crystal; method; remark; reaction energy ΔE for host + Al(s) → Al-substituted host + Si(s) [eV]; segregation energy E_seg with respect to the same type of site at a depth of 4.5 Å (negative if this site is favoured) [eV]
Al in place of one Si atom 2.7 Å below the Si-terminated hexagonal MoSi2(10-11) surface; RPBE on rescaled rev-vdW-DF2 geometries; the same calculation in rev-vdW-DF2 missed its lab check on pure metals; 0.08; -0.01